DFT results

* amorphous HfO2 with 6.7 OH groups/nm², surface Hf atom (bonded to 6 O, and to Cl of the adsorbate; 3.3 Å below the adsorbate-free surface's top heavy atom) beside intact adsorbed AlCl3, coverage 0.84 per nm²: r2SCAN on r2SCAN+rVV10 geometries (remark: one small patch, and a learned potential made the glass; a bond of the surface opens) Bader atomic charge q(Hf) in the electronic ground state 2.60 e, QTAIM charge of Hf in the presence of the core hole, including the hole's charge 2.73 e
* clean Mo(110), Hf atom (bonded to 10 C and 2 Cl, and to 2 Mo of the surface) of intact adsorbed HfCp2Cl2, coverage 0.89 per nm²: r2SCAN on r2SCAN+rVV10 geometries (remark: at best metastable, as a reacted form is lower) Bader atomic charge q(Hf) in the electronic ground state 1.91 e, QTAIM charge of Hf in the presence of the core hole, including the hole's charge 1.55 e, core-hole-induced increase in the adsorbate's Bader electron count (overestimates CT) 1.09
* TiN(001)/a-HfO2/TiN(001) stack with 5.2 extra O atoms per nm², Hf atom (bonded to 7 O at 2.07 to 2.36 Å; 2.9 Å from the defect's centre; 2.7 Å into the amorphous HfO2 from the electrode's outer plane) at O on N's site (in the electrode's outer plane) in a stack: r²SCAN (remark: one small model of the interface; the stack has a lower, rebuilt form) net atomic charge of Hf from Bader analysis of the ground state 2.73 e, number of extra electrons on the core-ionised atom in bands within approximately 1 eV of the Fermi level 0.25
* clean Ru(0001), Hf atom (in C13H17HfO; bonded to O and 10 C, and to 2 Ru of the surface) of reacted Hf(MeCp)2Me(OMe) (split into C13H17HfO (on Ru) and CH3 (on Ru)), coverage 0.63 per nm²: r2SCAN on r2SCAN+rVV10 geometries (remark: other products may be lower) Bader atomic charge q(Hf) in the electronic ground state 2.02 e, QTAIM charge of Hf in the presence of the core hole, including the hole's charge 1.74 e, core-hole-induced increase in the adsorbate's Bader electron count (overestimates CT) 1.03
* ordered Hf0.5Zr0.5O2 (Pc), F–F defect pair (F_O–F_O), polar orthorhombic phase, Hf and Zr in alternate (001) planes, charge -2, on the O site with 2 Zr at 2.04 to 2.16 Å and 1 Hf at 2.13 Å and the O site with 2 Zr at 2.03 to 2.16 Å and 1 Hf at 2.13 Å: r²SCAN net Bader charge of one hafnium atom located 2.9 Å from the centre of the defect 2.65 e, mean Bader charge on 2 O atoms at 3.2 Å from the defect centre -1.32 e, net Bader charge of one oxygen atom located 3.3 Å from the centre of the defect -1.32 e, net Bader charge of one zirconium atom located 3.5 Å from the centre of the defect 2.65 e, net Bader charge of one oxygen atom located 3.6 Å from the centre of the defect -1.32 e, mean Bader charge on 2 O atoms at 3.8 Å from the defect centre -1.33 e
* alpha-quartz SiO2(0001) bearing 9.7 geminal silanol groups per square nanometer, Hf atom (in C12H33HfN4; bonded to 4 N, and to O of the surface) of reacted Hf(NEtMe)4 (turned into C12H33HfN4 (with H from the slab, on O)), coverage 0.70 per nm²: r2SCAN on r2SCAN+rVV10 geometries (remark: other products may be lower) Bader atomic charge q(Hf) in the electronic ground state 2.39 e, QTAIM charge of Hf in the presence of the core hole, including the hole's charge 2.39 e, core-hole-induced increase in the adsorbate's Bader electron count (overestimates CT) 0.13
* bare, unpassivated (101) surface of the anatase polymorph of TiO2, Hf atom (in Cl2Hf; bonded to 2 Cl, and to 4 O of the surface) of the adsorbed product of the step HfCl3* → HfCl2* + Cl* (earlier: HfCl4 dissociates at its bond to Cl), coverage 0.86 per nm²: r2SCAN on r2SCAN+rVV10 geometries (remark: the product may have lower forms) Bader atomic charge q(Hf) in the electronic ground state 2.52 e, QTAIM charge of Hf in the presence of the core hole, including the hole's charge 2.61 e, core-hole-induced increase in the adsorbate's Bader electron count (overestimates CT) 0.52
* β-Si3N4(0001) surface with 6.0 OH and 6.0 NH groups per nm², Hf atom (in Cl3Hf; bonded to 3 Cl, and to O of the surface) of the adsorbed product of the step O-H* + HfCl4 → O-HfCl3* + HCl, coverage 0.67 per nm²: r2SCAN on r2SCAN+rVV10 geometries (remark: the surface is metastable, as it has a lower form; the product may have lower forms) Bader atomic charge q(Hf) in the electronic ground state 2.39 e
* bare monoclinic ZrO2(-111), Hf atom (in C9H24HfN3; bonded to 3 N, and to 3 O of the surface) of the adsorbed product of the step Hf(NEtMe)4 → Hf(NEtMe)3* + NEtMe*, coverage 0.75 per nm²: r2SCAN on r2SCAN+rVV10 geometries (remark: the product may have lower forms) Bader atomic charge q(Hf) in the electronic ground state 2.49 e, QTAIM charge of Hf in the presence of the core hole, including the hole's charge 2.54 e, core-hole-induced increase in the adsorbate's Bader electron count (overestimates CT) 0.40
* clean Rh(111), Hf atom (bonded to 4 N, and to 3 Rh of the surface) of intact adsorbed Hf(NMe2)4, coverage 1.01 per nm²: r2SCAN on r2SCAN+rVV10 geometries Bader atomic charge q(Hf) in the electronic ground state 2.23 e, QTAIM charge of Hf in the presence of the core hole, including the hole's charge 2.08 e, core-hole-induced increase in the adsorbate's Bader electron count (overestimates CT) 0.92
* Si (Fd-3m), Hf substituting for Si at the (111) coherent twin boundary, charge 0: r2SCAN (VASP) QTAIM charge of Hf in the site adjacent to the fault plane 1.5 e, distance from Hf on the site closest to the fault plane to its nearest Si neighbor 2.574 Å, off-center displacement of Hf at the site closest to the fault plane 0.03 Å, Q_Bader(Hf), far from the fault 1.5 e, d_min(Hf–Si) far from the fault 2.583 Å, off-center displacement of Hf far from the fault 0.01 Å
* TaN(001)/m-HfO2(001)/TaN(001) stack, Hf atom (bonded to 6 O at 2.02 to 2.32 Å; 5.4 Å into the monoclinic HfO2(001) from the electrode's outer plane) in a stack: r²SCAN (remark: one small model of the interface; the stack has a lower, rebuilt form) net atomic charge of Hf from Bader analysis of the ground state 2.71 e
* clean α-Al2O3(0001), Hf atom (bonded to 4 I, and to 3 O of the surface) of intact adsorbed HfI4, coverage 0.73 per nm²: r2SCAN on r2SCAN+rVV10 geometries (remark: at best metastable, as a reacted form is lower) Bader atomic charge q(Hf) in the electronic ground state 2.31 e, QTAIM charge of Hf in the presence of the core hole, including the hole's charge 2.15 e, core-hole-induced increase in the adsorbate's Bader electron count (overestimates CT) 0.38
* W(110)/m-HfO2(010)/W(110) stack with 5.6 extra O atoms per nm², Hf atom (bonded to 7 O at 2.07 to 2.29 Å; 5.3 Å into the monoclinic HfO2(010) from the electrode's outer plane) in a stack: r²SCAN (remark: one small model of the interface) net atomic charge of Hf from Bader analysis of the ground state 2.73 e
* orthorhombic Hf0.5Zr0.5O2 between TiN(111) electrodes with 5.6 more O per nm², Hf atom (bonded to 7 O at 2.06 to 2.24 Å; 5.5 Å into the orthorhombic Hf0.5Zr0.5O2 from the electrode's outer plane that the polarization points away from) in a stack: r²SCAN (remark: one small model of the interface; the oxide has a head-to-head domain wall) net atomic charge of Hf from Bader analysis of the ground state 2.74 e
* a-HfO2/a-SiO2 MIM structure (TiN(001) electrodes, added O dose of 1.7 × 10¹⁴ atoms/cm²), Hf atom (bonded to 5 O at 2.00 to 2.28 Å and 1 N at 2.12 Å; bonded to the added N; 2.9 Å into the amorphous HfO2 from the electrode's outer plane) at interstitial N (2.1 Å into the amorphous HfO2 from the electrode's outer plane) in a stack: r²SCAN (remark: one small model of the interface; includes a wider rearrangement of the stack) net atomic charge of Hf from Bader analysis of the ground state 2.67 e, number of extra electrons on the core-ionised atom in bands within approximately 1 eV of the Fermi level 0.27
* amorphous HfO2 film between (111)-oriented platinum electrodes, Hf atom (bonded to 6 O at 2.04 to 2.32 Å and 1 Pt at 3.44 Å; 3.3 Å into the amorphous HfO2 from the electrode's outer plane) in a stack: r²SCAN (remark: one small model of the interface; the stack has a lower, rebuilt form) net atomic charge of Hf from Bader analysis of the ground state 2.67 e, number of extra electrons on the core-ionised atom in bands within approximately 1 eV of the Fermi level 0.16
* bare Ge(100) p(2×2) surface with tilted dimers, Hf atom (in C6H18HfN3; bonded to 3 N, and to 2 Ge of the surface) of the adsorbed product of the step Hf(NMe2)4 → Hf(NMe2)3* + NMe2*, coverage 0.78 per nm²: r2SCAN on r2SCAN+rVV10 geometries (remark: the product may have lower forms) Bader atomic charge q(Hf) in the electronic ground state 2.13 e
* hafnon (HfSiO4), O vacancy defect (Vac_O), charge +2, atom: Hf with 7 O at 1.99 to 2.27 Å, 2.3 Å from the defect: r²SCAN ground-state q_Bader(Hf) 2.70 e, Δq_Bader(Hf) relative to the pristine bulk -0.04 e